Task: estimate the a learned potential (on structures that it relaxed and DFT didn't) result for Li2MnF4 in C2/m (ion: Li, by: vacancy, directions: 1).
Answer: MLIP energy barrier for lithium migration via the vacancy mechanism 0.14 eV

Q: What does a learned potential (on structures that it relaxed and DFT didn't) give for LiOH·2H2O in P1, triclinic (ion: Li, by: vacancy, directions: 1)?
A: The MLIP energy barrier for lithium migration via the vacancy mechanism is 0.27 eV.